Calculated properties

CaNb2S6 in C2/m was studied in GGA-PBEsol, where its lowest zone-centre optic mode frequency (negative when imaginary) equals 54.73 1/cm.

Ba2LaAcO4Br2 in Amm2, orthorhombic was studied in r²SCAN, where its mean atomic volume equals 24.8 Å³ per atom.